compound	space group	case	theory	fraction of the mode's kinetic energy on one N atom 2.19 Å from the defect Na atom	fractional contribution of the defect's sodium atom to the kinetic energy of the mode
wurtzite GaN	P63mc	Na on Ga's site, charge 0, Cs but nearly C3v symmetry, local vibrational mode: the highest of 4, mainly a stretch of N-Na, in a phonon gap	r2SCAN	0.66	0.16